ZrTiMoSi6 in P2, #3 was studied in MACE-MPA-0 (machine-learned potential), where its minimum optical phonon frequency ω_min at the Γ point (imaginary modes negative) equals 148.1 cm⁻¹.
NbSiC2 in P3m1, #156 was studied in LAK (remark: doubtful: it includes the strain energy of another functional's geometry), where its formation energy from the elements equals -0.07 eV atom⁻¹.
Within PBE+D3(BJ), a two-dimensional (2D) nanosheet of Bi2Te2Se is found to have a direction-averaged hole mass m_h (harmonic mean) of 0.519 m0.
CdPb2CuO4 in Pmm2 (at 6 GPa) was studied in PBE+rVV10L, where its total magnetic moment per atom equals 0.00 μB per atom.
NaCl-type GaP was studied in GFN1-xTB (tight binding), where its energy relative to zinc blende equals 350.1 meV/atom.
Within mBJ, Zr3Ge3N8 in R3, #146 (at the lattice parameters of Zr3Si3N8) is found to have a calculated energy band gap of 3.28 eV.
TiS2 in P-3m1 (+1.5% biaxial strain in the (0001) plane) was studied in LDA (VWN) (remark: doubtful), where its D(E) averaged from about 0.2 eV below to about 0.2 eV above E_F equals 0.186 states/eV per atom.
Within r2SCAN, CdHgSSe in P3m1, #156 (-3% isotropic strain within the (0001) plane) is found to have a calculated min. direct gap of 0.205 eV.